Crystal	Space group	Case	Functional	Remark	Result
an isolated pair of neutral Hf and Tl atoms	-	lowest electronic state found, spin-unrestricted	scalar-relativistic r2SCAN	-	expectation value of the total spin-squared operator S² at r = 1 Å 3.76; expectation value of the total spin-squared operator S² at r = 1.1 Å 8.76; expectation value of the total spin-squared operator S² at r = 1.2 Å 8.76; expectation value of the total spin-squared operator S² at r = 1.3 Å 8.76; expectation value of the total spin-squared operator S² at r = 1.4 Å 8.76; expectation value of the total spin-squared operator S² at r = 1.5 Å 8.76
beta-Ga₂O₃	C2/m	Be replacing Ga paired with In replacing Ga (BeGa–InGa), charge 0, spin 1/2, on the Ga site with 4 O at a mean 1.84 Å and the Ga site with 6 O at a mean 2.00 Å, about C1 symmetry, nucleus: Be with 4 O at 1.61 to 1.84 Å, part of the defect, 1.84 Å from the atom with the most spin	PBEsol on HSE06 geometries	-	isotropic part of the beryllium-9 hyperfine coupling tensor 2.62 MHz; axial hyperfine constant (A∥ − a_iso)/2 of the ⁹Be nucleus -0.71 MHz; ⁹Be quadrupole coupling constant 0.83 MHz; Voronoi spin population of the atom -0.007 electrons
the reaction NH3* → NH2* + H* on Rh(211) precovered with 1.7 (MeCp) per nm²	-	1.78 nm² cell	rev-vdW-DF2	the layer has a lower arrangement that the search missed	breaking N-H bond distance at the TS 1.42 Å; imaginary frequency of the transition state (magnitude, rigid slab) 1087 cm⁻¹; total net Bader charge of the adsorbed species in the TS geometry -0.07 e; zero-point energy correction to the forward activation energy -0.16 eV
an N vacancy near the interface of SiO2 on GaN(1-100)	-	3.3 Å into the GaN from interface 1, at a site bonded to 4 Ga, Fermi level at the VBM of GaN, against N2 molecules	r2SCAN	one site in one model; not checked against measurements	ΔHf (q = +3) 1.22 eV; ΔHf (q = +2) 1.24 eV; ΔHf (q = +1) 1.25 eV; ΔHf (q = 0) 3.64 eV; ΔHf (q = -1) 6.15 eV
homogeneous gas-phase protolytic reaction between Ta(OH)Br₄ and H₂O producing Ta(OH)₂Br₃ and HBr	-	-	ωB97X-D3(BJ)	-	length of the new tantalum–oxygen bond in the first reaction product 1.88 Å; Mayer bond index for the Ta-O bond formed in the first product 1.25; q_Ta (Hirshfeld, product 1) 0.64 e; d(H–Br) of the new bond in the second product 1.42 Å; H-Br Mayer BO (bond formed, product 2) 0.99
IrO₂	P4₂/mnm	interstitial S (Sᵢ) diffusion, stable configuration: substitutional S on the O sublattice plus the ejected O atom	PBEsol on rescaled r2SCAN geometries	not checked against measurements	classical migration barrier in the [001] direction (no zero-point correction) 1.18 eV; migration energy Em along [001] including r2SCAN ZPE 1.11 eV
reaction AlH3(N(CH3)3)* → AlH3* + N(CH3)3* on Al-terminated Al3Ti(110) precovered with 10.0 Cl per nm²	-	cell cross-section 1.4 nm^2	rev-vdW-DF2	the layer has a lower arrangement that the search missed; the barrier may be too high, as the path starts above the reactants' lowest state; the saddle has no imaginary mode on a rigid slab; the surface itself rearranges; the layer rearranges into a higher form than its reference, and a lower one may exist; may include a further rebuilding of the surface	breaking Al-N bond distance at the TS 3.04 Å; total net Bader charge of the adsorbed species in the TS geometry -0.32 e; zero-point energy correction to the forward activation energy 0.00 eV
In-Zn-O in the amorphous phase (In:Zn at. ratio 1:3)	-	Zn atom (neighbours O at 1.95, 2.02 and 2.15 Å; H at 1.63 Å; nearest metal Zn at 3.09 Å; 1.63 Å from the defect) at two interstitial H from a split H2 (charge 0; as one H on metal and a hydroxyl; the metals nearest to either H are Zn at 1.6 Å, Zn at 1.7 Å, Zn at 2.5 Å, Zn at 2.5 Å and In at 2.7 Å)	HSE06 on r2SCAN geometries	such values missed their lab check; a learned potential made the glass; includes a lasting rearrangement of the glass	⁶⁷Zn quadrupolar coupling constant C_Q 34.5 MHz; quadrupole asymmetry parameter η 0.39
Cl-modified Al(110) (4.4 Cl nm⁻² added to the bare surface)	-	recoil ejection of AlCl from the surface, kick along the outward normal to the group fragment of 1 Al and 1 Cl as a whole with ligands that it shared with its neighbours, which has 7 Al-Al, 1 Al-Cl and 1 Cl-Al bonds to the surface and whose Al lies 2.12 Å below the highest atom, 0.90 nm² cell at 0 K, one trajectory after a recoil of 3.208 eV	r2SCAN molecular dynamics	-	net potential-energy increase ΔEp after 17.05 fs 0.65 eV; net potential-energy increase ΔEp after 40.2 fs 1.02 eV; net potential-energy increase ΔEp after 64.8 fs 1.51 eV; net potential-energy increase ΔEp after 89.43 fs 1.62 eV; net potential-energy increase ΔEp after 116.7 fs 1.81 eV; net potential-energy increase ΔEp after 147.87 fs 2.08 eV
alpha-quartz SiO2	P3221	Os on Si's site, charge +2, spin 1, about C2 symmetry, nucleus: O with 2 Si at 1.58 to 1.63 Å, 4.1 Å from the atom with the most spin, mean of 2 alike	HSE06	the ground state is unsure	smallest-magnitude principal value of the ¹⁷O hyperfine tensor -0.31 MHz; intermediate-magnitude principal value of the ¹⁷O hyperfine tensor -0.48 MHz; ¹⁷O HFC principal value Aii (greatest in magnitude) -1.74 MHz; core-polarisation term of the isotropic ¹⁷O HFCC 0.23 MHz
encounter complex in the gas-phase protolytic reaction of Ta(OH)₃Cl₂ with H₂O yielding Ta(OH)₄Cl and HCl	-	singlet spin state	ωB97X-D3(BJ)	-	Ta–Cl separation for the bond that undergoes scission in the reaction 2.42 Å; Ta-Cl MBO (bond broken on reaction) 0.91; H–O separation for the bond that undergoes scission in the reaction 0.97 Å; H-O MBO (bond broken on reaction) 0.94; Ta-O internuclear distance for the bond formed in going from reactants to products 2.33 Å; Ta–O Mayer BO (bond made in the reaction) 0.36
HfN	Fm-3m	Pd migration by the vacancy mechanism, on N's site, paired with a vacancy of N	r2SCAN	this method missed its lab check	activation energy for diffusion with a frozen-in vacancy concentration 3.26 eV